Simulation summary

Ir(Sc) Σ11 (113)/[1-10] symmetric tilt grain boundary, fcc Ir host with Sc at the boundary, Γ = 1/0.86 atoms/nm² | RPBE (remark: only its sign in r2SCAN was checked against measurements) | change in Griffith work of interfacial separation per solute atom (Rice-Wang, negative if embrittling), solute kept at the site where cleavage finds it -0.44 eV
substitutional Cl on Si sites at the CoSi(001)/TiN(111) interface (B20 CoSi, Ti-terminated TiN), one solute per 1.15 nm² of interface, lattice-matched at 6:15 surface cells with a 0° twist, mismatch strain of 1.5% and -2.4% taken up by TiN | r²SCAN (remark: this method missed its lab check; an idealized interface, with no sites tried inside the TiN; may not be fully relaxed; the host has moments that may be an artifact; the interface was relaxed in a higher electronic state; the conductor would break within itself first) | change in ideal work of separation per segregant atom, Rice-Wang thermodynamic model, segregant on the TiN fracture surface (negative if embrittling) -3.61 eV | change in Griffith work of interfacial separation due to the solute, per unit area, solute on the TiN free surface after cleavage -0.50 J m⁻²